{"formula": "cubic Ga16Ir7Sc6", "sg": "Fm-3m", "case": "(110)-oriented surface", "xc": "r2SCAN meta-GGA", "surface formation energy [J/m²]": 1.3}
{"formula": "orthorhombic NbSi", "sg": "Pnma", "case": "(110)-oriented surface", "xc": "r2SCAN+rVV10", "surface formation energy [J/m²]": 1.9}
{"formula": "Cd7BeIn16Br32", "sg": "C2/m", "case": "(11-1) surface", "xc": "r2SCAN meta-GGA", "remark": "perhaps lowered by a distortion", "surface formation energy [J/m²]": 0.1}
{"formula": "Li2Ba4Cd3P6", "sg": "Cmcm", "case": "(011) surface", "xc": "r2SCAN meta-GGA", "surface formation energy [J/m²]": 0.7}
{"formula": "hexagonal Hf2Sc3Sb3", "sg": "P6_3/mcm", "case": "(10-10)-oriented surface", "xc": "r2SCAN meta-GGA", "surface formation energy [J/m²]": 1.2}
{"formula": "trigonal Ti5Na4O12", "sg": "P-3", "case": "(10-11)-oriented surface", "xc": "r2SCAN+rVV10", "surface formation energy [J/m²]": 1.1}
{"formula": "tetragonal Ga4CoLu2Ge2", "sg": "I4/mmm", "case": "(001)-oriented surface, treated as non-magnetic", "xc": "r2SCAN meta-GGA", "surface formation energy [J/m²]": 1.0}
{"formula": "orthorhombic AlZnHf", "sg": "Cmmm", "case": "(100)-oriented surface", "xc": "r2SCAN meta-GGA", "surface formation energy [J/m²]": 1.6}
{"formula": "tetragonal SnAg4Se5", "sg": "I4/m", "case": "(101)-oriented surface", "xc": "r2SCAN+rVV10", "surface formation energy [J/m²]": 0.6}
{"formula": "hexagonal Cu2Rh3Sb", "sg": "P-62m", "case": "(0001)-oriented surface", "xc": "r2SCAN+rVV10", "surface formation energy [J/m²]": 1.9}
{"formula": "tetragonal HgAgF4", "sg": "I4/mcm", "case": "(112)-oriented surface", "xc": "r2SCAN meta-GGA", "surface formation energy [J/m²]": 0.4}
{"formula": "triclinic Sr3Mg8CrP8O32", "sg": "P-1", "case": "(102)-oriented surface", "xc": "r2SCAN meta-GGA", "surface formation energy [J/m²]": 0.6}
{"formula": "tetragonal ZrPbO3", "sg": "I4/m", "case": "(130)-oriented surface", "xc": "r2SCAN meta-GGA", "surface formation energy [J/m²]": 0.4}
{"formula": "orthorhombic Au5Pd6Zr", "sg": "Cmmm", "case": "(001)-oriented surface", "xc": "r2SCAN meta-GGA", "surface formation energy [J/m²]": 1.4}
{"formula": "tetragonal AlAu2BO4", "sg": "I-4", "case": "(123)-oriented surface", "xc": "r2SCAN meta-GGA", "surface formation energy [J/m²]": 0.2}
{"formula": "delta-SrSiO3", "case": "(001)-oriented surface", "xc": "r2SCAN meta-GGA", "surface formation energy [J/m²]": 0.5}
{"formula": "orthorhombic Ni4Ca3Ge4", "sg": "Immm", "case": "(101)-oriented surface, treated as non-magnetic", "xc": "r2SCAN meta-GGA", "surface formation energy [J/m²]": 1.1}
{"formula": "Sc6Ga2O", "sg": "P-3m1", "case": "(02-21) surface", "xc": "r2SCAN+rVV10", "surface formation energy [J/m²]": 1.5}
{"formula": "tetragonal Zn3AgSc4", "sg": "P4/mmm", "case": "(104)-oriented surface", "xc": "r2SCAN meta-GGA", "surface formation energy [J/m²]": 1.4}
{"formula": "triclinic NbInO3", "sg": "P1", "case": "(111)-oriented surface", "xc": "r2SCAN meta-GGA", "surface formation energy [J/m²]": 0.6}
{"formula": "Sr2ScSbO6", "sg": "P21/c", "case": "(11-1) surface", "xc": "r2SCAN meta-GGA", "surface formation energy [J/m²]": 1.3}
{"formula": "monoclinic Sr2O2F2", "sg": "C2/m", "case": "(201)-oriented surface", "xc": "r2SCAN+rVV10", "surface formation energy [J/m²]": 0.7}
{"formula": "tetragonal ordered Hf0.25Zr0.75O2", "sg": "I-42m", "case": "(112)-oriented surface", "xc": "r2SCAN meta-GGA", "surface formation energy [J/m²]": 1.3}
{"formula": "tetragonal BeAg2GeSe4", "sg": "I-42m", "case": "(112)-oriented surface", "xc": "r2SCAN+rVV10", "remark": "may be polar", "surface formation energy [J/m²]": 0.5}